Calculated properties

At the DFT-r2SCAN level, the (001) surface of ScTi5N4 (C2/m) (ending in Ti over Ti and N) shows a vacuum work function of 3.8 eV.
According to DFT-r2SCAN, the (001) surface of Ta4SiC2 (Cmcm) (ending in TaSi over Ta) has a vacuum work function of 4.0 eV.
According to DFT-r2SCAN, the (001) surface of CaY2Cu3 (P4/mmm) (ending in Cu over Y) has a vacuum work function of 4.2 eV.
According to DFT-r2SCAN, a (101)-oriented surface of Sc₅Si₂Te (#140) (terminated by Sc over Si) has a vacuum work function of 3.1 eV.
At the DFT-r2SCAN level, a (011̄2)-oriented surface of titanium silicide Ti₅Si (#155) (terminated by a half layer of TiSi over Ti) shows a vacuum work function of 3.9 eV.
At the DFT-r2SCAN level, the (0001) surface of delta-Ni2Al3 (P-3m1) (ending in Al over Ni) shows a vacuum work function of 4.4 eV.
At the DFT-r2SCAN level, a (001)-oriented surface of samarium silver arsenide SmAgAs₂ (#129) (terminated by Sm over As) shows a vacuum work function of 3.0 eV.
According to DFT-r2SCAN, a (001)-oriented surface of Co-Ga compound Co₅Ga₃ (#65) (terminated by Co₂Ga₂ over Co₃Ga) has a vacuum work function of 4.7 eV.
At the DFT-r2SCAN level, a (101)-oriented surface of Mn-Au compound MnAu₂ (#139) (terminated by Au over Au) shows a vacuum work function of 4.7 eV.
According to DFT-r2SCAN, a (100)-oriented surface of eta-carbide-type Ti₃Cu₃O (terminated by Cu₂O₂ over 2 Cu) has a vacuum work function of 4.1 eV.
According to r2SCAN+rVV10, a (111̄)-oriented surface of Ba-Sr-Pd compound Ba₇SrPd₃ (#8) (terminated by Sr over Ba) has a vacuum work function of 2.5 eV.
According to DFT-r2SCAN, a (101̄)-oriented surface of V-Cu-Al compound V₂CuAl (#11) (terminated by V over V) has a vacuum work function of 3.8 eV.
At the DFT-r2SCAN level, a (101̄0)-oriented surface of Y-Ag-Zn compound YAg₂Zn₃ (#191) (terminated by Ag over 2 Zn) shows a vacuum work function of 3.9 eV.
According to DFT-r2SCAN, a (110)-oriented surface of Pu-Sn compound PuSn₃ (#221) (terminated by a half layer of PuSn over 2 Sn) has a vacuum work function of 3.6 eV.
According to r2SCAN+rVV10, a (101)-oriented surface of bismuth indium sulfide BiIn₂S₄ (#74) (terminated by In over 4 S) has a vacuum work function of 5.3 eV.
At the DFT-r2SCAN level, a (100)-oriented surface of titanium vanadium nitride TiV₂N (#129) (terminated by TiV₂N over TiV₂N) shows a vacuum work function of 3.7 eV.